1. niobium disulphide (R3̄m), two-dimensional structure, 1L: r2SCAN+rVV10 calculated bandgap energy 0.0 eV; vs expt.: bulk NbS2 (2H, P63/mmc): band gap 0 eV (a metal, no gap)